Simulation summary

PBEsol run on Pb2HfNbO6 [P4/mmm], P4/mmm order with 33% unlike pairs finished: volume per atom = 14 Å^3/atom
GFN1-xTB (tight binding) run on ZrSe2, sheet, -1.2% uniaxial strain along a shortest lattice vector (remark: without LO-TO splitting) finished: top zone-centre optical mode = 211 cm^-1
LDA run on ordered Zr₀.₂₅Ti₀.₇₅Se₂ [C222] (remark: doubtful: it includes the strain energy of another functional's geometry) finished: enthalpy of formation = -1.0 eV atom⁻¹
PBE+D3(BJ) run on ordered Mo₀.₅W₀.₅S₂ [P-3m1] finished: enthalpy of formation = -1.0 eV atom⁻¹
r2SCAN run on Ga₂Al₃PSb₄ [R3m], (0001) biaxial strain, ε = +2% finished: volume per atom = 28 Å^3/atom
PBE run on ordered Ga₀.₇₅Al₀.₂₅N [Pm] finished: orientationally averaged effective hole mass (harmonic average) = 0.559 m_0
PBE+D3(BJ) run on ordered GaTe₀.₅Se₀.₅ [P-3m1], (0001) biaxial strain, ε = +3.6% finished: out-of-plane strain normal to (0001) = -2.375 %
PBE+D3(BJ) run on ZrBr3 [P63/mcm], +0.8% biaxial strain in the (11-20) plane finished: volume per atom = 31 Å^3/atom